DFT results

Pd at the fcc Cu Σ7 (321)[-111] symmetric tilt GB (solute on the Cu site 0.5 Å away from the interface plane, boundary area of 0.96 nm² per solute atom) was studied in r²SCAN (remark: this method missed its lab check), where its segregation energy from a substitutional site in bulk Cu (negative if bound) equals -0.15 eV.